GGA-PBEsol gives an α-In2Se3-type monolayer of In2S3 in its polar form (the polar form is taken with its fourfold metal below and sixfold above, in an applied vertical field D/ε0, positive upward, atoms held fixed, steps are vacuum above minus below, without the applied field's own drop) (remark: not checked against measurements) a step in electrostatic potential at an applied E-field of -2 V nm⁻¹ of -3056.0 mV, a step in electrostatic potential at an applied E-field of -1 V nm⁻¹ of -2278.0 mV, a step in electrostatic potential at an applied E-field of -0.4 V nm⁻¹ of -1811.0 mV, a step in electrostatic potential at an applied E-field of 0 V nm⁻¹ of -1499.6 mV, a step in electrostatic potential at an applied E-field of 0.4 V nm⁻¹ of -1188.2 mV and a step in electrostatic potential at an applied E-field of 1 V nm⁻¹ of -720.7 mV.

PBE0-D3(BJ)//ωB97X-D3(BJ) gives the electron-induced dipolar dissociation of gaseous SiF$_2$ClBr into Cl⁻ and SiF$_2$Br⁺ (remark: not checked against measurements) a thermodynamic energy threshold E$_{thr}$ at 0 K of 9.72 eV.

r²SCAN + a Boltzmann size-effect model predicts that AuCu3-type Ga$_3$Sc (monocrystalline, zero surface specularity, mean over crystallographic orientations) (remark: not checked against measurements; its bulk resistivity comes from a calculation that missed its lab check) has a film resistivity ρ at t = 5 nm, T = 295 K of 21.6 μΩ·cm, a film resistivity ρ at t = 10 nm, T = 295 K of 17.1 μΩ·cm, a film resistivity ρ at t = 20 nm, T = 295 K of 14.7 μΩ·cm and a film resistivity ρ at t = 50 nm, T = 295 K of 13.3 μΩ·cm.

ωB97M-V/SMD//B3LYP-D4 predicts that the aqueous cleavage of the Si-N bond of Si(OPO(OH)2)(OH)2-NHSiH3 (a cluster model of nitride in phosphoric acid) by water (helped by H3PO4) (3 additional explicit H₂O, etchant at 1 mol L⁻¹, associative reaction path) (remark: this method missed its lab check) has a Gibbs free energy of the reactant complex relative to the separated reactants at 25 °C of 0.6 kJ/mol, a G$_{rel}$ of the 1st TS (forming Si–O bond, 25 °C, zero at separated reactants) of 16.8 kJ/mol, a G(first intermediate, adduct) − G(separated reactants) at 25 °C of -2.4 kJ/mol, a Gibbs energy ΔG of the 2nd intermediate (addition complex) relative to the infinitely separated reactants at 25 °C of -4.2 kJ/mol, a relative Gibbs energy of TS3 (Si-N scission, 25 °C, separated reactants = 0) of 3.5 kJ/mol and a ΔG of the product complex vs. separated reactants (25 °C) of -65.2 kJ/mol.

HSE06 on r²SCAN+rVV10 geometries gives w-Al$_{0.83}$Sc$_{0.17}$N:Ga with Ga at 50% of cation sites (stress-free, single Ga$_{24}$Al$_{16}$Sc$_8$N$_{48}$ special quasirandom structure, lowest-barrier path found without constraints for polarization reversal in 48 formula units) a computed VBM–CBM gap (at the transition state) of 3.78 eV.

r²SCAN+rVV10//rev-vdW-DF2 gives Ga$_2$I$_6$ sublimation to GaI$_3$ vapor (per 1/2 mol of Ga$_2$I$_6$) (P21/c phase, molecular solid, 2 formula units in each primitive cell) (remark: the same calculation in rev-vdW-DF2 missed its lab check on differences between like compounds) an electronic sublimation energy (no vibrational corrections) of 99.4 kJ/mol and a solid-to-gas enthalpy change at 298 K of 94.5 kJ/mol.

r²SCAN+rVV10 gives the reaction O-H* + Ru(tmm)(CO)3 → O-Ru(CO)3(tmm·H)* (Ru(tmm)(CO)3 = tricarbonyl(trimethylenemethane)ruthenium) at a full inhibitor layer of 3-hexyne (bound by hexyne + H* → C6H11*; 2.7 per nm²), less one molecule per cell, on amorphous MoO$_3$ with an OH density of 4.1 nm⁻², as a model of native Mo oxide (in-plane cell area 1.46 nm²) (remark: a surface atom is drawn up, over an unknown barrier; an unconfirmed saddle; one patch of a glass that a learned potential made) a H–C distance of the forming or breaking bond in the activated complex of 1.29 Å, a Ru–O distance of the forming or breaking bond in the activated complex of 3.18 Å, an O–H distance of the forming or breaking bond in the activated complex of 1.46 Å and a Ru–C distance of the forming or breaking bond in the activated complex of 2.36 Å.

transition-state theory on optB88-vdW//r²SCAN+rVV10 (no better than guessing on published processes) gives the initial uptake of bis(ethylcyclopentadienyl)ruthenium after the inhibitor 2,2,6,6-tetramethyl-3,5-heptanedione (enol) (100 Pa; a full layer wherever it stays) on bare Ru(0001) against SiOCH (modelled by methylated amorphous SiO$_2$ with 2.8 Si-CH$_3$ and 1.4 OH per nm²) (precursor pressure of 10 Pa) (remark: r2SCAN+rVV10 missed its lab check on sticking probabilities; first steps on ideal surfaces, not a film's selectivity; one patch of a glass that a learned potential made; the slab may have a lower form; this approach missed its lab check on selectivity; uptake on Ru(0001) is rough; uptake on SiOCH may be too high) a log10 of the uptake rate ratio of Ru(0001) to SiOCH at 250 °C of 1.3 and a log10 of the uptake rate ratio of Ru(0001) to SiOCH at 350 °C of 0.2.